Simulation summary

crystal & space group & theory & result \\
\hline
AuBa6Zn5 & Cmmm & DFT-r2SCAN & G-modulus 14.7 GPa; elastic modulus (E) 36.9 GPa; Poisson's ratio ν 0.25; density 5.57 g cm⁻³; bulk modulus 24.8 GPa; AU 0.08 \\
BCoV & Cmcm & DFT-r2SCAN & Im ε_inter at ħω = 0.5 eV 57; Im ε_inter at ħω = 0.75 eV 43; Im ε_inter at ħω = 1 eV 31; Im ε_inter at ħω = 1.25 eV 27; Im ε_inter at ħω = 1.5 eV 24; Im ε_inter at ħω = 2 eV 23 \\
Y6Zn5Ga & Cmmm & DFT-r2SCAN & 4d orbital population per Y atom (occupied states) 2.4; occupied Y 4d band center relative to the Fermi level -1.78 eV; 3d orbital population per Zn atom (occupied states) 9.9; occupied Zn 3d band center relative to the Fermi level -7.20 eV; 4s orbital population per Ga atom (occupied states) 1.2; occupied Ga 4s band center relative to the Fermi level -6.31 eV \\
Fr2UCl6 & P-3m1 & DFT-HSE06 & max. abs. magnetic moment per U atom (within atomic spheres) 1.87 Bohr magnetons \\
GaLa12Si5 & Immm & DFT-r2SCAN & formation enthalpy -0.5 eV atom⁻¹ \\
Fe2Pd8Sn & C2/m & DFT-r2SCAN & G-modulus 51.3 GPa; elastic modulus (E) 140 GPa; Poisson's ratio ν 0.36; density 10.9 g cm⁻³; bulk modulus 170 GPa; AU 1.0 \\
EuGaO6Te & P-31c & DFT-r2SCAN & magnetization 0.61 T \\
Cu2Sn2Y & C2/m & DFT-r2SCAN & lightness in the CIE L*a*b* color space 79; CIE 1976 a* coordinate 0.00; yellowness (b*) 3; C*ab 3 \\
F5IrRb & C2/c & DFT-r2SCAN & hole eff. mass (c direction) 1.8 m_0; hole effective mass perpendicular to the bc plane 29 m_0 \\
Ga2MgPt4Sc & P4/mmm & DFT-r2SCAN & (ρλ)_max (worst transport axis) 77.3 ×10⁻¹⁶ Ω m² \\
DyS8Sm3Tl4 & R-3m & r2SCAN+rVV10 & nearest-neighbour Dy–S distance 2.76 Å; nearest-neighbour Sm–S distance 2.80 Å; nearest-neighbour Tl–S distance 3.21 Å \\
Al3Ca2Ni2 & C2/m & DFT-r2SCAN & nearest-neighbour Ni–Al distance 2.43 Å; nearest-neighbour Ca–Ni distance 2.83 Å \\
rhombohedral Co17Gd2 & - & DFT-r2SCAN & lightness in the CIE L*a*b* color space 80; CIE 1976 a* coordinate 1; yellowness (b*) -3; C*ab 4 \\
BiIn3Te4 & I4/mmm & r2SCAN+rVV10 & bulk modulus K 47 GPa \\
Al2Ge3La2 & C2/m & DFT-r2SCAN & G-modulus 37.9 GPa; elastic modulus (E) 96.5 GPa; Poisson's ratio ν 0.27; density 5.46 g cm⁻³; bulk modulus 70.3 GPa; AU 0.65 \\
Sc2Mg3Zn2 & Cmmm & DFT-r2SCAN & shortest Zn–Zn distance 2.56 Å; nearest-neighbour Mg–Zn distance 2.77 Å; nearest-neighbour Sc–Zn distance 2.86 Å; shortest Mg–Mg distance 3.16 Å \\